DFT results

Sn3SiO8 [Cmmm, No. 65] / PBE+D3(BJ) (remark: doubtful: it includes the strain energy of another functional's geometry) / formation energy from the elements -1.72 eV per atom
ZrWS3Te [P3m1, No. 156] / SCAN (remark: doubtful: it includes the strain energy of another functional's geometry) / formation energy from the elements -0.86 eV per atom